{"compound": "ordered Sc0.5Al0.5N(110) surface", "space_group": "P4/mmm", "system": "12.8 Å thick layer", "method": "LDA", "ionization potential [eV]": 3.87}
{"compound": "wurtzite AlN", "space_group": "P63mc", "system": "(10-10) surface, 8.1 Å film", "experiment": "AlN (P63mc): ionisation energy = 9.5 eV (air-exposed epitaxial film, unchanged after sputter and anneal, synchrotron ARUPS)", "method": "HSE06@PBE", "ionization potential [eV]": 6.54}
{"compound": "Si2GeN4(010) surface", "space_group": "P2_1/m", "system": "4.4 Å thick layer", "method": "PBE", "ionization potential [eV]": 5.87}
{"compound": "SnGeO4", "space_group": "P21/c", "system": "(010) surface, 7.0 Å film", "method": "HSE06@PBE", "ionization potential [eV]": 9.38}